Computed values

Compound, Space group, Case, Theory, Remark, ¹⁷⁷Hf Fermi contact hyperfine interaction [MHz], ¹⁷⁷Hf dipolar HFC A_dip (A∥ = A_iso + 2A_dip) [MHz]
HfSiO4, I41/amd, "Sb on Hf's site, charge 0, spin 1/2, about D2d symmetry, nucleus: Hf with 8 O at 2.11 to 2.26 Å, 6.59 Å from the atom with the most spin, mean of 4 alike", HSE06, this charge is never the stable one; the isotropic part lacks core polarization, 3.10, 0.22
monoclinic HfO2, P21/c, "Ca on Hf's site next to F on O's site, charge 0, spin 1/2, on the O site with 3 Hf at a mean 2.08 Å, about C1 symmetry, nucleus: Hf with 7 O at 1.98 to 2.30 Å, 2.12 Å from the atom with the most spin", r2SCAN on HSE06 geometries, this charge is never the stable one; the isotropic part lacks core polarization, -19.6, 1.96
HfZrO4, Pc, "substitutional La impurity at the Zr site adjacent to a substitutional W impurity at the Hf site, polar orthorhombic phase, Hf and Zr in alternate (001) planes, charge -3, spin 1, about C1 symmetry, nucleus: Hf with 7 O at 2.06 to 2.24 Å, 3.34 Å from the atom with the most spin", DD-PBE0 on HSE06 geometries, hardly checked against measurements for such a metal; the isotropic part lacks core polarization, -2.69, 0.67
alpha-quartz SiO2, P3221, "Hf on Si's site next to N on O's site, charge +2, spin 1/2, about C1 symmetry, nucleus: Hf with 5 O at 1.87 to 2.47 Å and 1 N at 2.15 Å, part of the defect, 2.15 Å from the atom with the most spin", PBEsol on HSE06 geometries, the isotropic part lacks core polarization, -21.4, 1.98
beta-Si3N4, -, "substitutional Hf impurity at the Si site adjacent to a substitutional O impurity at the N site, charge 0, spin 1/2, on the N site with 3 Si at a mean 1.73 Å, about Cs symmetry, nucleus: Hf with 4 N at 1.99 to 2.61 Å and 1 O at 2.08 Å, part of the defect and with the most spin", HSE06, "hardly checked against measurements for such a metal; this charge is never the stable one; the orbital term is left out, and may be large; the isotropic part lacks core polarization", -3.29, 12.8
monoclinic InGaZnO4, P2/m, "substitutional Hf impurity at the In site adjacent to Zn on the Ga site, Ga and Zn ordered in rows, charge +1, spin 1/2, on the In site with 6 O at a mean 2.19 Å, about Cs symmetry, nucleus: Hf with 7 O at 2.08 to 2.33 Å, part of the defect, 6.18 Å from the atom with the most spin", r2SCAN on HSE06 geometries, the isotropic part lacks core polarization, -0.69, 0.06